DFT results

HSE06 on r²SCAN geometries gives an O atom (bonded to 1 In and 3 Zn; 3.09 Å from the defect) at an O vacancy (charge 0; the missing O was bonded to 2 In and 2 Zn; nearest metals Zn at 1.5 Å, Zn at 1.6 Å, In at 2.3 Å, In at 2.6 Å and Zn at 2.9 Å) in non-crystalline In-Zn oxide of metal composition In:Zn = 1:2 (remark: such values missed their lab check; a learned potential made the glass) a NQCC C_Q for ¹⁷O of 1.75 MHz.